DFT results

GGA-PBEsol run on RbCrSe2 (C2/c, no. 15) finished: formation energy = -0.70 eV per atom
rev-vdW-DF2 run on Ti3PtS8 (P-3m1) finished: formation energy = -1.21 eV per atom
OFR2 run on Zr2PtSi2 (Immm, no. 71) finished: density of states within about 0.2 eV of the Fermi level = 0.546 states/eV per atom
rVV10 run on CH4N2O (P21212) finished: volume = 8.4 Å³ per atom